First-principles data

β-Si3N4(0001) with 6.0 NH2 and 6.0 NH per nm², band of the C-H stretch of CH3 bonded to N (the 3rd highest in wavenumber of 4 such; one mode per cell) at the reacting site after the step N-H* + Hf(NEtMe)4 → N-Hf(NEtMe)3* + HNEtMe, 1.5 nm² cell; rev-vdW-DF2 (remark: such values missed their lab check in r2SCAN+rVV10; the product may have lower forms); harmonic frequency ω 2903 1/cm
clean C54-TiSi2(001), C atom (bonded to H, C and S, and to Si of the surface; one of 2 alike) of intact adsorbed thiophene, coverage 0.64 per nm²; PBEsol ΔSCF on r2SCAN+rVV10 geometries (remark: not checked against measurements; the thin slab distorts; the surface is metastable, as it has a lower form); core-level C 1s binding-energy shift (relative to C bonded to H, C and S in gaseous thiophene, after adding the adsorbate-free surface's work function) -2.20 eV
non-crystalline InGaZnO4, In atom (bonded to 5 O; 3.42 Å from the defect) at interstitial H (charge -1; as H on metal; nearest metals Zn at 1.7 Å, In at 2.1 Å, Zn at 2.9 Å, Ga at 3.0 Å and In at 3.2 Å); r²SCAN (remark: such values missed their lab check, which had only other elements; a learned potential made the glass; usually not the lowest form at this charge; includes a lasting rearrangement of the glass); ¹¹⁵In quadrupolar coupling constant C_Q 208 MHz; asymmetry parameter η of the electric field gradient tensor 0.74
reaction Ti(N(CH3)2)3Cp(g) + 8 Al(CH3)2Cl(g) + 9/2 H2(g) → Al3Ti(s) + AlCp(g) + 4 Al(CH3)Cl2(g) + 3 CH3NCH2(g) + 12 CH4(g); ωB97M(2) with measured sublimation enthalpies and rev-vdW-DF2's formation energy of the solid (remark: the same calculation in ωB97M-V missed its lab check); ΔH_298K for the reaction -1.80 eV